DFT results

| Crystal | Symmetry | Functional | Result |
|---|---|---|---|
| CuTi4S8 | F-43m | r²SCAN | mean Bader basin volume V$_{Bader}$ of Cu 13.2 Å^3; mean Bader basin volume V$_{Bader}$ of Ti 8.9 Å^3; mean Bader basin volume V$_{Bader}$ of S 24.4 Å^3 |
| monoclinic Ga$_{2}$VCl$_{8}$ | No. 15 | r2SCAN+U+rVV10 | atomic volume 25 Å3/atom |
| NaNpP2O7 | C2 | r2SCAN+U | Np 6d PDOS per atom integrated over occupied states 1.1; occupied Np 6d band center relative to the valence band maximum -6.24 eV; Np 5f PDOS per atom integrated over occupied states 4.2; occupied Np 5f band center relative to the valence band maximum -0.19 eV; P 3p PDOS per atom integrated over occupied states 0.9; occupied P 3p band center relative to the valence band maximum -7.51 eV |
| cubic HfCuAuIn | No. 216 | r²SCAN | calculated E$_{g}$ (with SOC) 0.00 eV |
| ScPuSe2 | R-3m | r²SCAN | absorption cross section per particle volume (C$_{abs}$/V) for a small sphere immersed in water, 400 to 700 nm 34 μm²/μm³; absorption cross section per particle volume (C$_{abs}$/V) for a small sphere immersed in water, 700 to 1350 nm 7.6 μm²/μm³ |
| tetragonal Ba$_{2}$Pd$_{3}$Ga$_{4}$Sn | No. 115 | r²SCAN | mean Bader charge on barium atoms 1.24 e; mean Bader charge on palladium atoms -0.86 e; mean Bader charge on gallium atoms 0.07 e; mean Bader charge on tin atoms -0.19 e |
| orthorhombic NbFeSi | No. 63 | r²SCAN | nearest-neighbour bond length d(Fe–Si) 2.37 angstrom; nearest-neighbour bond length d(Nb–Si) 2.60 angstrom |
| LaAc(AsO4)2 | I-4m2 | r2SCAN shifted to the HSE06 gap | zero-frequency electronic refractive index 1.78; high-frequency dielectric constant 3.16; RI at 589 nm 1.80; optical birefringence (λ → ∞) 0.068; double refraction for 589 nm light 0.070; constringence 54 |